First-principles data

With HSE06 ΔSCF on r2SCAN geometries, we obtain for an O–P defect pair (O_P–P_In) in InP (charge +3, atom: P with 1 O at 1.52 Å and 3 P at 2.25 Å, part of the defect) (remark: such values missed their lab check, which had only other elements; one k-point can split like atoms by about 0.3 eV) a core-level P 2p binding-energy shift (relative to the perfect crystal) of 4.24 eV.
With r2SCAN on r2SCAN+rVV10 geometries, we obtain for the reaction La-O + CH3OH → La-OCH3 + H-O of one molecule with one La-O bond in non-crystalline La2Si2O7 (at one 2.64 Å bond picked as typical, with the attacked La bonded to 8 O, and the leaving O to 1 Si and 3 La at angles of 94°, 98° and 113° to the bond) (remark: the same calculation in r2SCAN+rVV10 missed its lab check on reaction energies; a learned potential made the glass; other bonds change too; the search is unsure in glasses with a metal) a reaction energy (from the free gas and the empty glass, negative if favourable) of 1.82 eV.
Calculations on the reaction Ni(dmap)2(g) + 5/3 Al(CH3)3(g) → NiAl(s) + 2/3 AlH2(dmap)(g) + 4/3 CH3N(CH3)CH2C(CH3)O(g) + 5 CH3(g) (dmap: 1-dimethylamino-2-propoxide) with CCSD(T) with measured sublimation enthalpies and rev-vdW-DF2's formation energy of the solid yield a reaction enthalpy at 298 K of 7.42 eV.
With CCSD(T) with measured sublimation enthalpies, we obtain for the reaction MoH2Cp2(g) + 6 O3(g) → Mo(s) + 8 CO2(g) + 2 CO(g) + 6 H2(g) a reaction enthalpy at 298 K of -46.90 eV.
With HSE06 on r2SCAN geometries, we obtain for the 102 O atoms in amorphous Ga-Zn mixed oxide with a molar Ga-to-Zn ratio of 5:1 (defect-free, quenched sample 6) (remark: such values missed their lab check; a learned potential made the glass) a mean size of the quadrupole coupling C_Q of ¹⁷O (over all) of 5.30 MHz, a mean size of the quadrupole coupling C_Q of ¹⁷O (over the 93 bonded to 3 metals) of 5.44 MHz and a mean size of the quadrupole coupling C_Q of ¹⁷O (over the 8 bonded to 4 metals) of 3.42 MHz.
With r2SCAN meta-GGA, we obtain for an O atom (bonded to 3 Ga at 1.82 to 2.15 Å) in amorphous Ga2O3 (a-Ga2O3) (defect-free, quenched sample 7) (remark: such values missed their lab check; a learned potential made the glass) a quadrupole coupling C_Q of ¹⁷O of 5.85 MHz and a field-gradient asymmetry η of 0.71.
With HSE06 ΔSCF on r2SCAN+rVV10 geometries, we obtain for a surface Al atom (bonded to 5 O; 2.4 Å below the adsorbate-free surface's top heavy atom) beside intact adsorbed acetic acid on bare amorphous Al2O3 (coverage 0.90 per nm²) (remark: one small patch, and a learned potential made the glass; at best metastable, as a reacted form is lower) a core-level Al 2p3/2 binding-energy shift (relative to the substrate's own line) of 0.18 eV.
Calculations on the elementary step Rh(acac)3* → Rh(acac)2* + acac* on Rh(211) with 5.6 NH nm⁻² preadsorbed (1.78 nm² cell, acac: acetylacetonate) with r2SCAN+rVV10//rev-vdW-DF2 (remark: the same calculation in rev-vdW-DF2 missed its lab check on clean surfaces' barriers; DFT didn't follow the whole path; the slab's lower magnetic state isn't used; it binds differently on the clean surface; the clean surface's value is doubtful) yield an energy of the transition state less that on the clean surface, both relative to the gas of 2.10 eV.
Calculations on an O atom (neighbours Ga at 1.82 Å (which has 4 O), Ga at 1.91 Å (4 O), Zn at 1.99 Å (4 O); 3.55 Å from the defect) at interstitial H (charge -1; as H on metal; nearest metals Ga at 1.7 Å, In at 1.9 Å, Zn at 2.8 Å, Zn at 2.9 Å and Zn at 3.2 Å) in amorphous indium gallium zinc oxide with an atomic ratio of In:Ga:Zn = 1:1:2 with HSE06 ΔSCF on r2SCAN geometries (remark: not checked against measurements; a learned potential made the glass; usually not the lowest form at this charge; without the cell's charged background, about 0.2 eV higher per unit of positive charge) yield a core-level O 1s binding-energy shift (relative to its element's mean in the defect-free film) of 0.27 eV.
Calculations on aqueous Ti-O scission with H3PO4 as the etching species (Ti(OH)F2-OTi(OH)3 cluster for TiO2) (3 further explicit waters, etchant at 1 mol/L, a path on which the metal first binds the new group) with LC-ωPBE-D3(BJ)/SMD//B3LYP-D4 (remark: this method missed its lab check; includes the metal's uptake of water; the metal may hold too few waters; forms with a further bridge, which can be much lower, were left out) yield a Gibbs energy of the third intermediate relative to the separated reactants (with the bond whole and a new group other than water on the metal, 25 °C) of -43.6 kJ/mol, a Gibbs energy of the fourth transition state relative to the separated reactants (Ti-O breaks, 25 °C) of -0.9 kJ/mol and a Gibbs energy of the product complex relative to the separated reactants (25 °C) of -25.5 kJ/mol.
With RPBE//r2SCAN+rVV10, we obtain for the reaction O-SnI3* + H2O → O-SnI2(OH)* + HI (co-reactant's ligand exchange; following O-H* + SnI4 → O-SnI3* + HI; the grafted Sn is bonded to one O and one OH of the surface) on hydroxylated bixbyite In2O3(111) with 3.4 bridging OH/nm² (1.78 nm² cell) (remark: r2SCAN+rVV10 missed its lab check on barriers; a higher saddle may lie on the way; a lower path may exist; the barrier may be largely the molecule's release from another site) an activation barrier (from the adsorbed state) of 1.38 eV, a transition-state energy (relative to the separated reactants) of 0.95 eV, a reverse barrier (from the adsorbed products) of 0.19 eV and an overall barrier (largest rise from any state to a later one, desorption included) of 1.38 eV.
With HSE06 on r2SCAN geometries, we obtain for an O atom (bonded to 1 Ga and 2 Zn; 2.30 Å from the defect) at an O vacancy (charge +2; the missing O was bonded to 2 Ga and 2 Zn; nearest metals Ga at 2.2 Å, Zn at 2.4 Å, Ga at 2.4 Å, Zn at 2.7 Å and Zn at 2.8 Å) in amorphous Ga-Zn mixed oxide with a molar Ga-to-Zn ratio of 2:1 (remark: such values missed their lab check; a learned potential made the glass) a quadrupole coupling C_Q of ¹⁷O of 5.57 MHz.
Calculations on an O–O defect pair (O_i–O_i) in zincblende Si0.5Ge0.5 (an ordered alloy, charge 0, Cs symmetry, local vibrational mode: the 6th highest of 7, in a phonon gap) with r2SCAN meta-GGA (remark: its lab check passed, but had no case like this) yield a harmonic wavenumber of 328 cm-1, a harmonic wavenumber (¹⁸O in place of ¹⁶O at both of the defect's O) of 321 cm-1 and a harmonic wavenumber (³⁰Si in place of ²⁸Si at a Si 1.61 Å from the defect's O) of 325 cm-1.
Calculations on initially bare ZrN(100), after adsorbing 19.1 H per nm² (0.84 nm² cell) with r2SCAN+rVV10 (remark: a rebuilt layer, which a real surface needn't reach) yield a number of broken back bonds in the cell of 8.
Calculations on the reaction TiF4(g) + 8 SiH2I2(g) → TiSi2(s) + 4 SiI4(g) + 2 SiF2(g) + 8 H2(g) with ωB97M(2) with measured sublimation enthalpies and rev-vdW-DF2's formation energy of the solid (remark: the same calculation in ωB97M-V missed its lab check) yield a reaction enthalpy at 298 K of 0.92 eV.
With PBEsol on HSE06 geometries, we obtain for a Zr-for-Ga substitution in GaAs (charge 0, spin 1/2, about D2 symmetry, nucleus: Ga with 4 As at 2.44 to 2.45 Å, 8.04 Å from the atom with the most spin, mean of 4 alike) (remark: the isotropic part lacks core polarization) an isotropic ⁶⁹Ga hyperfine coupling a of 8.81 MHz and an axial ⁶⁹Ga hyperfine coupling b (A∥ = a + 2b) of 0.31 MHz.
Calculations on Mg on Ga's site next to O on P's site in zinc-blende GaP in F-43m (charge -1, Cs symmetry, local vibrational mode: the 2nd highest of 3) with r2SCAN meta-GGA yield a harmonic wavenumber of 499 cm-1, a harmonic wavenumber (64-site cell, one k-point) of 497 cm-1 and a harmonic wavenumber (¹⁸O in place of ¹⁶O at the defect's O) of 474 cm-1.
With TASK on r2SCAN geometries, we obtain for 3C-SiC (F-43m) with Se on 3.12% of the Si sites (1.5×10²¹ cm⁻³) (periodic array of neutral dopants, at the undoped r2SCAN lattice, site symmetry -43m, no spin-orbit coupling) (remark: not checked against measurements; another form is close in energy, and other methods may prefer it) a Fermi level above the conduction band edge (undoped host with as many electrons in jellium) of 1.041 eV.
With DD-r2SCAN, we obtain for a N-for-O substitution in C-type Sc2O3 (net spin 1 μB at charge 0 and 0 μB at charge -1) (remark: such values missed their lab check) a relaxation energy (charge 0, from the geometry of charge -1) of 1.18 eV, a Huang Rhys factor (charge 0, from the geometry of charge -1) of 21, an effective phonon energy (charge 0, along the 0/-1 configuration coordinate) of 51 meV, a relaxation energy (charge -1, from the geometry of charge 0) of 1.23 eV, a Huang Rhys factor (charge -1, from the geometry of charge 0) of 20 and an effective phonon energy (charge -1, along the 0/-1 configuration coordinate) of 55 meV.
With r2SCAN+rVV10, we obtain for the band of the O-H stretch of hydrogen-bonded OH bonded to Si (one mode per cell) at the reacting site before the step O-MoCl3(OH)* + H2O → O-MoCl2(OH)2* + HCl (earlier: MoCl5 binds at O-H and loses Cl as HCl, then H2O replaces the grafted group's Cl with OH, releasing HCl) on α-cristobalite SiO2(101) with 4.9 single silanols per nm² (1.6 nm² cell) (remark: such values missed their lab check in r2SCAN+rVV10) a harmonic wavenumber of 3649 cm-1 and a harmonic wavenumber with D in place of H of 2658 cm-1.
Calculations on a single Al adatom at a B step (with a triangular microfacet), with Ge in every second site of its edge, of Al(111) with transition-state theory on r2SCAN+rVV10 (remark: this method missed its lab check on barriers; the adatom is metastable, as it's lower once it enters or rearranges the surface; the added element's arrangement is assumed; only a scale, as the barrier is under 3 kT) yield a rate per path of descending the step by a hop (100 °C) of 1.6e+11 s⁻¹, a rate per path of descending the step by a hop (250 °C) of 3.6e+11 s⁻¹ and a rate per path of descending the step by a hop (400 °C) of 5.7e+11 s⁻¹.
With DD-PBE0 on HSE06 geometries, we obtain for Al on Hf's site next to W on Hf's site in HfZrO4 in Pc (polar orthorhombic phase, Hf and Zr in alternate (001) planes, charge 0, spin 1/2, about C1 symmetry, nucleus: O with 1 W at 1.94 Å, 1 Zr at 2.21 Å and 1 Hf at 2.24 Å, 1.94 Å from the atom with the most spin) an isotropic ¹⁷O hyperfine coupling a of 0.16 MHz, an axial ¹⁷O hyperfine coupling b (A∥ = a + 2b) of -9.27 MHz, a quadrupole coupling eQVzz/h of ¹⁷O of 3.77 MHz and a net spin on the atom (in its Voronoi cell) of 0.063 electrons.
Calculations on In on S's site in free-standing monolayer 1T-HfS2 with dielectric-dependent range-separated hybrid r2SCAN (remark: a further charge may be stable) yield a most stable charge with Fermi level in mid gap of 2 e, a highest stable charge of 2 e and a lowest stable charge of 0.00 e.
With HSE06 on r2SCAN geometries, we obtain for an O atom (bonded to 2 In and 2 Ga; 3.01 Å from the defect) at an O vacancy (charge +2; the missing O was bonded to 2 In and 1 Ga; nearest metals In at 1.9 Å, In at 2.3 Å, Ga at 2.6 Å, Ga at 3.1 Å and In at 3.2 Å) in amorphous In-Ga oxide (In:Ga = 1:1) (remark: such values missed their lab check; a learned potential made the glass; the sign means little, as η is near 1) a quadrupole coupling C_Q of ¹⁷O of 2.76 MHz.
Calculations on the elementary step SiH4* → SiH3* + H* on the Si termination of NbSi2(10-12) at 6.5 nm⁻² Br precoverage (1.53 nm² cell) with rev-vdW-DF2 (remark: not checked against measurements; the surface itself rearranges) yield a reaction energy (each species adsorbed separately) of -0.24 eV.
Calculations on the reaction O-H* + AlMe3 → O-AlMe2* + CH4 (first ligand exchange) on AlN(10-10), with one OH on each top Al and one H on each top N (0.93 nm² cell) with r2SCAN+rVV10 yield a zero-point correction to the activation barrier (from the adsorbed state) of -0.07 eV, a zero-point correction to the transition-state energy (relative to the separated reactants) of 0.01 eV, a zero-point correction to the adsorption energy before reaction of 0.08 eV and a zero-point correction to the reaction energy (from the separated reactants to the separated products) of 0.05 eV.
Calculations on Al solute atom at an Au lattice site, coherent TB on (111), in Au in No. 225 with r2SCAN (VASP) yield a Bader charge of Al (on the site nearest the fault plane) of 1.8 e, a shortest Al-Au distance (on the site nearest the fault plane) of 2.866 Å, a displacement of Al off its site (on the site nearest the fault plane) of 0.00 Å, a Bader charge of Al (far from the fault) of 1.8 e, a shortest Al-Au distance (far from the fault) of 2.863 Å and a displacement of Al off its site (far from the fault) of 0.00 Å.
With HSE06 hybrid DFT, we obtain for an Ir-for-Si substitution in β-Si3N4 in No. 176 (charge -2, spin 1/2, about C1 symmetry, nucleus: Si with 4 N at 1.64 to 1.76 Å, 3.12 Å from the atom with the most spin) (remark: the ground state is unsure; the isotropic part lacks core polarization) a principal ²⁹Si hyperfine value (smallest in size) of 5.43 MHz, a principal ²⁹Si hyperfine value (middle in size) of 8.44 MHz and a principal ²⁹Si hyperfine value (largest in size) of 9.38 MHz.
Calculations on an N atom (in C6H15InN; bonded to 3 C; accepting an H bond from O) of the adsorbed product of the step O-H* + InMe2(dmp) → O-InMe(dmp)* + CH4 (dmp = 3-dimethylaminopropyl) on hydroxyl-covered wurtzite-type ZnO(0001) bearing 5.6 bridge-bonded OH groups per square nanometer (coverage 0.92 per nm²) with r2SCAN ΔSCF on r2SCAN+rVV10 geometries (remark: its lab check passed, but had no case like this; the slab has an unscreened polarization field; the slab's own field lowers the top's lines by roughly 0.2 eV against the substrate's; the product may have lower forms) yield a core-level N 1s binding energy (from the vacuum level of the adsorbate-free surface, calibrated to one measured line) of 403.11 eV.
With r2SCAN+rVV10//rev-vdW-DF2, we obtain for the reaction of adsorbed Al(CH3)2 with adsorbed ZrCl4 to adsorbed Al(CH3)2Cl and adsorbed ZrCl3 on Al-terminated D0₂₃-ZrAl3(110) (remark: the same calculation in rev-vdW-DF2 missed its lab check) an activation barrier from the separately adsorbed reactants of 0.95 eV.
Calculations on a perovskite SrTiO3/SrHfO3 (001) superlattice (1 and 3 cation planes in turn, stress-free, space group Pc, pseudocubic axes a ≤ b) with DFT-LDA (remark: not checked against measurements) yield a lattice constant a of 4.005 Å, a lattice constant b of 4.005 Å, a lattice constant c of 3.987 Å, a volume per formula unit of 63.94 Å³, a mean bond angle at the anions that join octahedra of 158.3 degrees and a largest deviation of a cell angle from 90° of 0.1 degrees.
With DD-RSH-CAM, we obtain for a Ce-for-Sr substitution in orthorhombic SrBi2Ta2O9 in No. 36 a distance from the Ce atom to its nearest neighbour, O (charge +2) of 2.21 Å, a displacement of the Ce atom from the lattice site (charge +2) of 0.13 Å, a distance from the Ce atom to its nearest neighbour, O (charge +1) of 2.40 Å and a displacement of the Ce atom from the lattice site (charge +1) of 0.03 Å.